Crystal & Symmetry & Theory & Result \\
\hline
BaCaLaO$_6$Sb & #2 & r²SCAN & Sb 5s orbital occupancy per atom 0.7; DOS-weighted average of E − E$_{VBM}$ over occupied Sb 5s states -6.85 eV; Sb 5p orbital occupancy per atom 1.1; DOS-weighted average of E − E$_{VBM}$ over occupied Sb 5p states -3.68 eV; O 2p orbital occupancy per atom 5.1; DOS-weighted average of E − E$_{VBM}$ over occupied O 2p states -1.45 eV \\
GaIn$_2$Sn$_2$Zn & #72 & r²SCAN & Sn 5p orbital occupancy per atom 2.8; occupied Sn 5p band center relative to the Fermi level -3.26 eV \\
Co9S8 & Fm-3m & r²SCAN & Co 3d orbital occupancy per atom 7.9; occupied Co 3d band center relative to the Fermi level -2.15 eV; S 3p orbital occupancy per atom 4.4; occupied S 3p band center relative to the Fermi level -5.66 eV \\
Eu$_3$O$_6$Tc & #148 & r²SCAN & Eu 5d orbital occupancy per atom 1.1; occupied Eu 5d band center relative to the Fermi level -4.32 eV; Eu 4f orbital occupancy per atom 6.5; occupied Eu 4f band center relative to the Fermi level -0.91 eV; Tc 4d orbital occupancy per atom 4.7; occupied Tc 4d band center relative to the Fermi level -4.06 eV \\